Computed values

According to LDA, trigonal ordered Mg0.25Cd0.375Zn0.375O (space group No. 156) (remark: doubtful: the gap is so narrow that the bands may be inverted) has a conduction-band effective mass of 0.11 m0. According to PBE, tetragonal Ba2NbO6Zr (space group No. 123) has a mean atomic volume of 14.6 Å3/atom. At the PET-OMat-S (machine-learned potential) level, monoclinic C3Nb2Ta (space group No. 12) (remark: without LO-TO splitting) shows a highest optical phonon frequency at Γ of 702 cm-1. According to PBE, orthorhombic ordered Sr0.5Ca0.5CO3 (space group No. 26) (biaxially strained by +0.75% in the (001) plane) has a calculated smallest direct gap of 4.817 eV.